DFT results

Na<sub>2</sub>PuSnSe<sub>4</sub> [P2/m]; r2SCAN+rVV10; first-neighbor distance r(Sn–Se): 2.86 angstrom; first-neighbor distance r(Pu–Se): 2.89 angstrom; first-neighbor distance r(Na–Se): 3.00 angstrom
Ca<sub>3</sub>RhAl<sub>3</sub>Si<sub>2</sub> [P-62m]; r2SCAN; first-neighbor distance r(Al–Si): 2.70 angstrom; first-neighbor distance r(Rh–Al): 2.71 angstrom; first-neighbor distance r(Ca–Rh): 2.89 angstrom